First-principles data

crystal  case  theory  remark  isotropic ⁷³Ge hyperfine constant [MHz]  b(⁷³Ge) (hyperfine tensor with A∥ = a + 2b) [MHz]
zinc-blende SiGe  complex of a silicon vacancy defect and a germanium vacancy defect, an ordered alloy, charge -1, spin 1/2, about C1 symmetry, nucleus: Ge with 3 Si at 2.41 to 2.49 Å, 3.61 Å from the atom with the most spin  r²SCAN on HSE06 geometries  the ground state is unsure; sensitive to the k-mesh; rough, as it's sensitive to the k-mesh; the isotropic part lacks core polarization  -165  -8.01